With RPBE on r2SCAN+rVV10 geometries, we obtain for a shorted capacitor of wurtzite Al0.67Sc0.33N (0001) on Al(111) and under Ru(0001) (8 cation planes thick, ordered alloy with zigzag chains of the rarer cation, fcc Al and hcp Ru strained to fit the film, abrupt single-domain model) (remark: not checked against measurements; an electrode reconstructed; such voltages were far off in lab checks, mostly with the wrong sign) a built-in voltage (top electron barrier minus bottom, at zero displacement field) of 0.47 V.
Calculations on a short-circuited Al(001)/PbZr₀.₅Ti₀.₅O₃(001)/Al(001) capacitor with a tetragonal P4mm film (16 cation planes thick, ending in (Zr,Ti)O2 below and PbO above, ordered alloy, fcc Al strained to fit the film, abrupt single-domain model) with TASK on r2SCAN+rVV10 geometries (remark: not checked against measurements; an electrode reconstructed; carriers spilled into the film in r2SCAN+rVV10, so barriers and fields reflect a pinned band edge, not the interface; such voltages were far off in lab checks, mostly with the wrong sign) yield a built-in voltage (top electron barrier minus bottom, at zero displacement field) of 0.94 V.
With PBEsol on r2SCAN+rVV10 geometries, we obtain for a shorted capacitor of wurtzite Al0.67Sc0.33N (0001) between Mo(110) electrodes (8 cation planes thick, ordered alloy with zigzag chains of the rarer cation, bcc Mo strained to fit the film, single domain, with Y in place of all the outermost cations at its top interface) (remark: not checked against measurements; an interface reacted; carriers spilled into the film in r2SCAN+rVV10, so barriers and fields reflect a pinned band edge, not the interface; such voltages were far off in lab checks, mostly with the wrong sign) a built-in voltage (top electron barrier minus bottom, at zero displacement field) of -0.54 V.
With RPBE on r2SCAN+rVV10 geometries, we obtain for a ferroelectric Pca2_1 Hf₀.₅Zr₀.₅O₂(001) film sandwiched between W(110) electrodes under short-circuit conditions (8 cation planes thick, ordered alloy, bcc W strained to fit the film, single domain, polarization counted from cubic fluorite, with Ge in place of all the outermost cations at its top interface) (remark: not checked against measurements; an interface reacted; such voltages were far off in lab checks, mostly with the wrong sign) a built-in voltage (top electron barrier minus bottom, at zero displacement field) of 0.29 V.
With TASK on r2SCAN+rVV10 geometries, we obtain for a shorted capacitor of polar (Pca21) Hf0.5Zr0.5O2 (111) between Rh(111) electrodes (6 cation planes thick, ordered alloy, fcc Rh strained to fit the film, abrupt single-domain model, polarization counted from cubic fluorite, with 1/2 O removed and 1/2 N added for each outermost cation at its top interface) (remark: not checked against measurements; such voltages were far off in lab checks, mostly with the wrong sign) a built-in voltage (top electron barrier minus bottom, at zero displacement field) of -0.34 V.
With RPBE on r2SCAN+rVV10 geometries, we obtain for a shorted capacitor of polar (Pca21) Hf0.5Zr0.5O2 (001) between Ti-ended TiN(111) electrodes (8 cation planes thick, ordered alloy, rock-salt TiN strained to fit the film, abrupt single-domain model, polarization counted from cubic fluorite, with Hf in place of all the outermost cations at its top interface) (remark: not checked against measurements; such voltages were far off in lab checks, mostly with the wrong sign) a built-in voltage (top electron barrier minus bottom, at zero displacement field) of 0.25 V.
With r2SCAN+rVV10, we obtain for a ferroelectric Pca2_1 ZrO₂(001) film sandwiched between Mo(110) electrodes under short-circuit conditions (8 cation planes thick, bcc Mo strained to fit the film, abrupt single-domain model, polarization counted from cubic fluorite, with 1/2 H added for each outermost cation at its top interface) (remark: not checked against measurements; such voltages were far off in lab checks, mostly with the wrong sign) a built-in voltage (top electron barrier minus bottom, at zero displacement field) of 0.03 V.
With PBEsol on r2SCAN+rVV10 geometries, we obtain for a shorted capacitor of polar (Pca21) Hf0.5Zr0.5O2 (001) on Ti-ended TiN(111) and under Ir(111) (8 cation planes thick, ordered alloy, rock-salt TiN and fcc Ir strained to fit the film, abrupt single-domain model, polarization counted from cubic fluorite) (remark: not checked against measurements; the top electrode is strained by up to 6.9%; such voltages were far off in lab checks, mostly with the wrong sign) a built-in voltage (top electron barrier minus bottom, at zero displacement field) of 1.49 V.
With PBEsol on r2SCAN+rVV10 geometries, we obtain for the RuO₂/o-Hf₀.₅Zr₀.₅O₂/RuO₂ stack in short circuit ((001)-oriented Pca2_1 film, O-terminated (100) electrodes) (8 cation planes thick, ordered alloy, rutile RuO2 strained to fit the film, abrupt single-domain model, polarization counted from cubic fluorite, with 1 O removed for each outermost cation at its top interface) (remark: not checked against measurements; an electrode reconstructed; sensitive to spin; such voltages were far off in lab checks, mostly with the wrong sign) a built-in voltage (top electron barrier minus bottom, at zero displacement field) of -0.38 V.